Calculated properties

At the r2SCAN+rVV10 level, Cs5SbS4 (P1) shows a volume of 43.9 Å³ per atom. At the r2SCAN+rVV10 level, rhombohedral KBe$_{2}$BO$_{3}$Cl$_{2}$ (R32) shows a formation energy of -2.59 eV per atom. According to DFT-PBE, orthorhombic GaLi$_{3}$Cs$_{2}$O$_{4}$ (Ibam) has a density of 4.52 g/cm³, an energy above competing phases of -17 meV/atom and a cohesive energy of 3.87 eV/atom. At the DFT-PBE level, hexagonal cobalt monohydride (P6$_{3}$/mmc) shows a volume of 6.4 Å³ per atom. At the DFT-r2SCAN level, Sc2Rh3Ir3B (Fmm2) (no spin) shows a density of 12.85 g/cm³, a cohesive energy of 6.60 eV/atom and a states at Fermi level of 0.458 per eV per atom. At the DFT-r2SCAN level, SrRu2Al9 (P6/mmm) shows a volume of 18.9 Å³ per atom. According to DFT-r2SCAN, L10 HgPt has a density of 18.67 g/cm³, an energy above competing phases of 84 meV/atom, a cohesive energy of 3.08 eV/atom and a states at Fermi level of 0.24 per eV per atom. According to DFT-HSE06, orthorhombic NiK$_{2}$P$_{2}$ (Cmcm) has a calculated least direct gap of 1.87 eV.